{"formula": "Mg3Y2 (110)", "sg": "P4/mmm", "case": "t_film = 7.9 Å", "xc": "HSEsol", "calculated band gap [eV]": 0.00}
{"formula": "SrCa2Cu9 (100)", "sg": "C2/m", "case": "t_film = 8.4 Å", "xc": "HISS", "calculated band gap [eV]": 0.00}
{"formula": "Hf3Zn2 (110)", "sg": "P4/mmm", "case": "t_film = 9.1 Å", "xc": "GGA-PBEsol", "calculated band gap [eV]": 0.00}
{"formula": "Pb3SnSe4 (110)", "sg": "P4/mmm", "case": "t_film = 6.1 Å", "xc": "HISS", "calculated band gap [eV]": 1.86}
{"formula": "Hf2AlN MAX phase", "sg": "P63/mmc", "case": "(10-10) surface, 13.7 Å film", "xc": "HSE", "calculated band gap [eV]": 0.00}
{"formula": "Sn3PtS8", "sg": "P-3m1", "xc": "HSE06+D3", "calculated band gap [eV]": 2.40}
{"formula": "Hf2ZnIn (110)", "sg": "P4/mmm", "case": "t_film = 8.5 Å", "xc": "r²SCAN", "calculated band gap [eV]": 0.00}
{"formula": "Sc3AsTe2 (010)", "sg": "C2/c", "case": "t_film = 18.0 Å", "xc": "r²SCAN+SOC", "calculated band gap [eV]": 0.00}